Computed values

cadmoselite (cadmium(II) selenide), ε_biax = +1.6% in the (11-20) plane, all other strains zero
functional: Stillinger-Weber (force field)
strain energy per atom: 5.554 meV per atom
direction-averaged in-plane stress σ_ip (positive for tension): 1.968 GPa

AgInTe2 (I-42d), -0.8% biaxial strain in the (100) plane
functional: MACE-MPA-0 (machine-learned potential)
strain energy per atom: 0.430 meV per atom
direction-averaged in-plane stress σ_ip (positive for tension): -0.247 GPa

Cd3ZnS3Te (P3m1), +3% biaxial strain in the (0001) plane
functional: r2SCAN
strain energy per atom: 12.19 meV per atom
direction-averaged in-plane stress σ_ip (positive for tension): 2.400 GPa

GaCdSbTe (R3m), ε_biax = +0.75% in the (0001) plane
functional: r2SCAN
strain energy per atom: 1.004 meV per atom
direction-averaged in-plane stress σ_ip (positive for tension): 0.666 GPa

ordered In0.5Al0.5P0.75As0.25 (P-4m2), uniaxial strain ∥ [110]: +3%
functional: PBEsol+D3(BJ)
strain energy per atom: 4.422 meV per atom
uniaxial stress σ (positive in tension): 2.162 GPa

PbAt2 (P63mc), uniaxial strain ∥ [11-20]: -1.2%
functional: LDA
strain energy per atom: 0.428 meV per atom
uniaxial stress σ (positive in tension): -0.278 GPa

La2Ag2O5 (C2/m), -1.5% biaxial strain in the (100) plane
functional: r²SCAN+D4
remark: doubtful
strain energy per atom: 4.742 meV per atom

ordered ZnS0.25Se0.75 (Cm), ε_biax = -1% in the (001) plane
functional: Stillinger-Weber (force field)
strain energy per atom: 1.582 meV per atom
direction-averaged in-plane stress σ_ip (positive for tension): -1.162 GPa

Ga2Ru (Fddd), ε_biax = -2% in the (100) plane
functional: PBEsol
strain energy per atom: 13.85 meV per atom
direction-averaged in-plane stress σ_ip (positive for tension): -8.273 GPa

ordered CdS0.5Se0.5 (I41/amd), ε_biax = -1.5% in the (001) plane
functional: r2SCAN
strain energy per atom: 4.443 meV per atom
direction-averaged in-plane stress σ_ip (positive for tension): -2.276 GPa

TiCsO6Cl (P312), ε_biax = +2.4% in the (0001) plane
functional: LDA
strain energy per atom: 12.33 meV per atom
direction-averaged in-plane stress σ_ip (positive for tension): 5.768 GPa

molybdenum diphosphide (C2/m), ε_biax = +3% in the (001) plane
functional: PET-OMat-S (machine-learned potential)
strain energy per atom: 20.60 meV per atom
direction-averaged in-plane stress σ_ip (positive for tension): 7.165 GPa

aluminium, uniaxial strain ∥ [111]: -2.4%
functional: OFR2
remark: doubtful: the k-mesh, or the interpolation on it, may be too coarse
strain energy per atom: 4.684 meV per atom
uniaxial stress σ (positive in tension): -4.061 GPa

CsClF6 (R-3), ε_biax = +1.6% in the (0001) plane
functional: r²SCAN+D3(BJ)-ATM
strain energy per atom: 0.994 meV per atom
direction-averaged in-plane stress σ_ip (positive for tension): 0.551 GPa

TaAlPb2O6 (Fm-3m), ε_biax = -3% in the (001) plane
functional: SevenNet-l3i5 (machine-learned potential)
strain energy per atom: 20.04 meV per atom
direction-averaged in-plane stress σ_ip (positive for tension): -9.020 GPa

ZnBeSeTe (Pmm2), uniaxial strain ∥ [001]: +2.4%
functional: r2SCAN
strain energy per atom: 2.709 meV per atom
uniaxial stress σ (positive in tension): 1.655 GPa